RbAgSeTe2 (space group C2/c, #15) | PBEsol | V/N: 31.6 A^3/atom
In4N2PAs (space group I-4, #82) | PBEsol | V/N: 20.3 A^3/atom
HfMo2CN2 (space group I4mm, #107), at the lattice parameters of HfNb2CN2 | PBEsol | average DOS within approximately ±0.2 eV of the Fermi level: 0.475 states/eV per atom | isotropically averaged Drude plasma energy: 5.660 eV | unscreened plasma energy in the basal plane: 6.836 eV | ω_p ∥ c: 1.628 eV | direction-averaged resistivity scaling figure of merit (ρ_0λ): 9.358 10⁻¹⁶ Ω m² | product of resistivity and electron mean free path in the ab plane: 6.429 10⁻¹⁶ Ω m²
ZrSn2GeO8 (space group I-4) | PBEsol (remark: doubtful: the cell is unstable against strain in DFT) | second-order elastic constant C11: 271.2 GPa | second-order elastic constant C12: 251.9 GPa | second-order elastic constant C13: 123.9 GPa | second-order elastic constant C33: 282.8 GPa | second-order elastic constant C44: 19.10 GPa
Ni2In-type Mg2Sn (space group P6_3/mmc, #194) | r2SCAN+rVV10 | average DOS within approximately ±0.2 eV of the Fermi level: 0.378 states/eV per atom
MgGeTe2 (space group R-3m, #166) | PET-OMat-S (machine-learned potential) | formation energy: -0.44 eV atom⁻¹
WRu3N4 (space group P3m1, #156), at the lattice parameters of WMo3N4 | PBEsol | average distance from each atom to its closest neighbor: 2.003 Å | ⟨d⟩ from the Ru site to its 4 NNs: 2.000 Å
I2BrF (space group C2/m) | r2SCAN+D3(BJ) | crystallographic density D_x: 4.320 g cm⁻³ | average distance from each atom to its closest neighbor: 2.362 Å | cell length a: 17.00 Å | b-axis lattice constant: 7.266 Å | c lattice constant: 4.540 Å | β (conventional cell): 104.7 deg
WPtRh (space group P4/nmm), on the lattice of WPtCu | optB88-vdW+SOC | calculated E_g: 0.00 eV
FeGa2Si (space group P6_3/mmc, #194), -3.6% isotropic strain within the (0001) plane | LDA | average DOS within approximately ±0.2 eV of the Fermi level: 0.412 states/eV per atom | E_strain: 44.66 meV/atom | ⟨σ_∥⟩ (tension positive): -16.31 GPa
ordered RuAl0.75In2.25 (space group P1, #1), +1.2% isotropic strain within the (001) plane | PBEsol | E_strain: 2.983 meV/atom | ⟨σ_∥⟩ (tension positive): 1.898 GPa
TiSi3C4 (space group P-4m2, #115) | PBEsol (remark: doubtful) | static dielectric constant: 14.7
La2Ge2Se (space group R-3m, #166), shear strain of +2.25% between the [0001] and [11-20] directions | HSE12 | average DOS within approximately ±0.2 eV of the Fermi level: 0.243 states/eV per atom | E_strain: 1.932 meV/atom | stress in shear: 1.067 GPa
InGa6P7 (space group R3m, #160) | PBEsol | formation energy: -0.36 eV atom⁻¹
Cs2KNaOI2 (space group Immm) | HSE06 (remark: doubtful: it includes the strain energy of another functional's geometry) | energy of mixing ΔE_mix (reference states: Cs2K2OI2 and Cs2Na2OI2, both in space group I4/mmm): -4.709 meV/atom
TiPt6Pd (space group P4/mmm, #123), 15 GPa | HSE06 | calculated E_g: 0.00 eV
Al3NP2 (space group Imm2), at 10 GPa | HSE06 | calculated E_g: 0.76 eV
LiBa2SbO (space group P4/mmm, #123) | MACE-MPA-0 (machine-learned potential) (remark: without LO-TO splitting) | ω_max(Γ): 244 cm-1
NaLiCdI4 (space group P2/m) | OFR2 (remark: doubtful) | m_h* (harmonic average over directions): 0.956 m0
WNi3Mg2 (space group P4/mmm) | SevenNet-0 (machine-learned potential) (remark: doubtful: it relaxed to a cell whose proportions differ from the given one's by over 8%) | Hill shear modulus: 29.91 GPa | E_VRH: 83.43 GPa | second-order elastic constant C11: 154.0 GPa | second-order elastic constant C12: 107.2 GPa | second-order elastic constant C13: 131.6 GPa | second-order elastic constant C33: 157.2 GPa
BaPdO3 (space group P6_3/mmc, #194) | LDA (VWN) | calculated lowest direct bandgap: 1.583 eV
K2ZnSiS4 (space group I-4, #82) | r2SCAN+D3(BJ)-ATM (remark: doubtful) | m_h* (harmonic average over directions): 1.285 m0
Pb5S4Te (space group R-3m) | HSE06 | calculated E_g: 0.89 eV
CsMgAuSe2 (space group Cmme) | PET-OMat-S (machine-learned potential) | V/N: 31.4 A^3/atom